The (001) surface of Ba3Sc2O5F2 (space group I4/mmm) (ending in F over Ba) was studied in r²SCAN, where its outward shift δz of outer F atoms with respect to mid-slab equals -0.08 Å. Interstitial H (H(i)) in ordered Mg0.5Zn0.5SnAs2 (space group I-4) was studied in HSE, where its trap level Et − Ev (+/0) equals 0.97 eV and its donor ionization energy (+/0) equals 0.00 eV.